Simulation summary

| crystal | space group | case | theory | remark | result |
|---|---|---|---|---|---|
| Zn4Cu3K4Ge3As13 | #146 | - | DFT (r2SCAN) | - | modulus of rigidity (G) 38 GPa; elastic modulus 94 GPa |
| thallium strontium lanthanum oxide (TlSr2LaO4) | #123 | (110) slab | DFT (r2SCAN) | perhaps lowered by a distortion | surface formation energy 0.24 J/m2 |